## TaI adsorbed on Al-terminated Al3Ta(110) precovered with 9.3 C per nm², 1.4 nm² cell
rev-vdW-DF2 results
remark: the surface itself rearranges; the layer rearranges into a lower form than its reference; the layer has a lower arrangement that the search missed; the search may have missed a lower arrangement of the layer; may include a further rebuilding of the surface
net Bader charge of the adsorbate: 0.94 e
adsorption-induced work function change: 0.06 eV
highest harmonic wavenumber of the adsorbate: 194 cm-1

## Rh(EtCp) adsorbed on Rh(100)
rev-vdW-DF2 results
net Bader charge of the adsorbate: 0.22 e
change in work function due to adsorption of one adsorbate per 1.16 nm²: -0.98 eV
highest harmonic wavenumber of the adsorbate: 3155 cm-1

## Mo(CO)6 adsorbate on tetragonal MoSi2(112) (Si termination) precovered with CO at 8.5 nm⁻², supercell area of 1.65 nm²
rev-vdW-DF2 results
remark: the surface itself rearranges; the layer rearranges into a lower form than its reference; an adsorbed state may be short-lived; may include a further rebuilding of the surface; the layer is metastable
net Bader charge of the adsorbate: -2.17 e
adsorption-induced work function change: -0.62 eV
highest harmonic wavenumber of the adsorbate: 2081 cm-1

## SiH$_{2}$I on Si-terminated NbSi$_{2}$(10$\bar{1}$2) with 9.1 Cl atoms per nm² preadsorbed, 1.53 nm² cell
rev-vdW-DF2 results
remark: the surface itself rearranges; the layer rearranges into a higher form than its reference, and a lower one may exist; the layer has a lower arrangement that the search missed; the search may have missed a lower arrangement of the layer; may include a further rebuilding of the surface
net Bader charge of the adsorbate: 0.05 e
adsorption-induced work function change: 0.07 eV
highest harmonic wavenumber of the adsorbate: 2200 cm-1